| compound | symmetry | theory | band center of the strongest IR absorption [1/cm] | band strength A of the most intense IR absorption [km/mol] | ΣI_IR [km/mol] | highest polar LO phonon frequency [1/cm] | experimental value |
|---|---|---|---|---|---|---|---|
| InAlSb2 (indium aluminum antimonide) | I-42d | r²SCAN+rVV10 and r²SCAN | 306 | 334 | 702 | 320 | - |
| 14H-SiC | P3m1 | r²SCAN | 800 | 1666 | 2583 | 978 | SiC (phase not stated): zone-centre LO phonon = 960 cm⁻¹ (single crystal, infrared Lorentz oscillator parameter) |
| CaGaAlSe4 (calcium gallium aluminum selenide) | P4/nbm | r²SCAN+rVV10 and r²SCAN | 326 | 605 | 2199 | 421 | - |
| Fe3(O2)4(PO4)2 | P-1 | r²SCAN+U+rVV10 and HSE06 | 1092 | 2151 | 9259 | 1601 | - |
| Ca3Fe2(SeO3)6 | R-3c | r²SCAN+U and HSE06 | 631 | 3687 | 18766 | 871 | - |
| HgGa4As4S | R3m | r²SCAN | 262 | 1046 | 2566 | 373 | - |
| Sb2S3 | C2/m | r²SCAN+rVV10 and r²SCAN | 118 | 1250 | 3450 | 352 | - |
| TiNbO4 (titanium niobium oxide) | I41md | PBEsol+U | 312 | 2894 | 10724 | 793 | - |
| LaNbO4 | I41/a | r²SCAN | 646 | 3299 | 6523 | 822 | - |
| MgSnVF6 | P-31c | r²SCAN+U and HSE06 | 415 | 681 | 2918 | 531 | - |
| Cs2K2TeO5 | P42/mnm | r²SCAN | 661 | 894 | 3739 | 712 | - |
| CaFeSn(PO4)3 | R3c | r²SCAN+U and HSE06 | 972 | 2920 | 16379 | 1267 | - |